First-principles data

compound & space group & theory & remark & energy of mixing from La8Ge3Se5 and Y8Ge3Se5 in the R-3m structure [meV/atom] \\
\hline
La3Y5Ge3Se5 & Cm & BEEF-vdW & doubtful: it includes the strain energy of another functional's geometry & 36.66 \\